[PBE+D3(BJ)] TiSSe (P3m1): calculated density = 4.543 g/cm³, average nearest-neighbor distance = 2.450 Å, lattice parameter a = 3.417 Å, lattice constant c = 5.745 Å, average Ti-site bond length (6 nearest neighbors) = 2.476 Å
[DFT-PBE] Co3Rh (R-3m): calculated density = 9.716 g/cm³, average nearest-neighbor distance = 2.501 Å, lattice parameter a = 2.585 Å, lattice constant c = 24.78 Å, average Co-site bond length (12 nearest neighbors) = 2.554 Å
[DFT-PBEsol] ScAuZn (Cmcm): calculated density = 9.688 g/cm³, average nearest-neighbor distance = 2.731 Å, lattice parameter a = 4.382 Å, b-axis length = 9.032 Å, lattice constant c = 5.323 Å, average Au-site bond length (11 nearest neighbors) = 2.869 Å
[DFT-PBE] MnMg2In (Fm-3m): calculated density = 4.510 g/cm³, average nearest-neighbor distance = 2.967 Å, lattice parameter a = 6.851 Å, average Mg-site bond length (8 nearest neighbors) = 2.967 Å
[DFT-PBE] Li2NbPO6 (R3): calculated density = 3.930 g/cm³, average nearest-neighbor distance = 1.821 Å, lattice parameter a = 4.958 Å, lattice constant c = 13.92 Å, average P-site bond length (6 nearest neighbors) = 1.744 Å
[DFT-PBEsol] Cd (I4/mmm): calculated density = 8.727 g/cm³, average nearest-neighbor distance = 2.906 Å, lattice parameter a = 3.837 Å, lattice constant c = 2.906 Å, average Cd-site bond length (8 nearest neighbors) = 3.035 Å; vs experimental value: Cd (hcp, P63/mmc): density 8650 kg/m³ (293 K)
[PBE+D3(BJ)] SnZrS2Se2 (P2/m): calculated density = 5.050 g/cm³, average nearest-neighbor distance = 2.622 Å, lattice parameter a = 5.917 Å, b-axis length = 3.702 Å, lattice constant c = 6.489 Å, β (conventional cell) = 91.82 °
[DFT-PBE] tin(IV) oxide (Fd-3m): calculated density = 2.825 g/cm³, average nearest-neighbor distance = 1.930 Å, lattice parameter a = 8.915 Å, average Sn-site bond length (4 nearest neighbors) = 1.930 Å; vs experimental value: SnO2 (tetragonal, P42/mnm): density 6950 kg/m³ (293 K)
[DFT-PBE] TaMoCN (Pmm2): calculated density = 11.73 g/cm³, average nearest-neighbor distance = 2.200 Å, lattice parameter a = 2.853 Å, b-axis length = 2.958 Å, lattice constant c = 5.080 Å, average Mo-site bond length (6 nearest neighbors) = 2.206 Å
[DFT-PBEsol] ordered SrHf0.5Ti0.5O3 (I4/m): calculated density = 6.549 g/cm³, average nearest-neighbor distance = 2.095 Å, lattice parameter a = 5.599 Å, lattice constant c = 8.050 Å, average Ti-site bond length (6 nearest neighbors) = 1.959 Å
[DFT-r2SCAN] ordered GeS0.75Se0.25 (C2/m): calculated density = 4.783 g/cm³, average nearest-neighbor distance = 2.710 Å, lattice parameter a = 12.78 Å, b-axis length = 3.854 Å, lattice constant c = 6.669 Å, β (conventional cell) = 99.97 °
[DFT-PBE] InAuO (Cmme): calculated density = 8.401 g/cm³, average nearest-neighbor distance = 2.157 Å, lattice parameter a = 6.420 Å, b-axis length = 8.471 Å, lattice constant c = 4.765 Å, average Au-site bond length (2 nearest neighbors) = 2.034 Å